Calculated properties

compound  space group  functional  remark  formation enthalpy [eV/atom]  lab value
BaCaCdSb2  Cmc21  DFT-r2SCAN  -  -1.07  -
tetragonal RhPt2Zn  P4/mmm, No. 123  SCAN  -  -0.34  -
Hf4Ta4Se3S  I4mm  rev-vdW-DF2  doubtful: it includes the strain energy of another functional's geometry  -0.83  -
pyrochlore Lu2Zr2O7  Fd-3m, No. 227  DFT-r2SCAN  -  -3.71  -
BaAu2Zn2  I4/mmm  DFT-r2SCAN  -  -0.54  -
rhombohedral Na2TlPBr6  R-3, No. 148  DFT-r2SCAN  -  -1.11  -
SrMg2Cu2  I4/mmm  DFT-HSE06  -  -0.06  -
trigonal Ge3S3SeTe2  P31m, No. 157  HSE06+D3(BJ)  -  -0.12  -
rhombohedral Mg2CdZnTe4  R3m, No. 160  PBEsol+D3(BJ)  -  -0.51  -
monoclinic V2S5  P21/m, No. 11  r2SCAN+D3(BJ)  -  -0.72  -
monoclinic Cs3RbPb4I12  Pm, No. 6  MACE-MPA-0 (machine-learned potential)  -  -1.19  -
trigonal ZrGeS3Te  P3m1, No. 156  DFT (LDA)  -  -0.78  -
orthorhombic Nb2Sn  Cmmm, No. 65  SG4  -  -0.19  -
orthorhombic VAg  Pmma, No. 51  MS-B86bl  doubtful: it includes the strain energy of another functional's geometry  0.36  -
trigonal PbCdSSe  P3m1, No. 156  DFT-PBEsol  -  -0.53  -
trigonal Hf2Zr2CN3  P-3m1, No. 164  r2SCAN+rVV10  -  -1.77  -
trigonal CdTiSO6  P312, No. 149  DFT-r2SCAN  -  -1.77  -
monoclinic Ag3Tl3Te5Se  Cm, No. 8  r2SCAN+SOC  doubtful: it includes the strain energy of another functional's geometry  -0.12  -
tetragonal TiZrCrRu  P4mm, No. 99  LAK  doubtful: it includes the strain energy of another functional's geometry  -0.27  -
monoclinic Al5N2PSbAs  Cm, No. 8  DFT-HSE06  -  -0.56  -
tetragonal TiVNb6  P4/mmm, No. 123  PET-MAD-S 1.6 (machine-learned potential)  -  0.02  -
Zr4AlGe  I422  DFT (LDA)  doubtful: it includes the strain energy of another functional's geometry  -0.57  -
TiRhAg2  I4/mmm  DFT-PBEsol  -  -0.22  -
Hf2GaC  R3m  DFT-HSE06  -  -0.83  -
orthorhombic ordered AlP0.6As0.4  Imm2, No. 44  DFT (LDA)  -  -0.58  -
orthorhombic KCN  Pnma, No. 62  DFT-r2SCAN  -  -0.33  KCN (Fm-3m): formation enthalpy = -112 kJ/mol (298 K)
hexagonal Zr4GaZnC2  P-6m2, No. 187  AM05  -  -0.66  -
orthorhombic ZnHg3Se2Te2  Cmm2, No. 35  DFT (LDA)  -  -0.20  -
orthorhombic Sn3ZnO4  Amm2, No. 38  MACE-MPA-0+D3(BJ) (machine-learned potential)  -  -1.38  -
tetragonal Mg8Ir2MnCu  P422, No. 89  SevenNet-0 (machine-learned potential)  not the ground state  -0.18  -
tetragonal CsRbCa2Sb2  P4mm, No. 99  DFT (LDA)  -  -0.95  -
rhombohedral CdHg6Se7  R3m, No. 160  DFT-HSE06  -  -0.38  -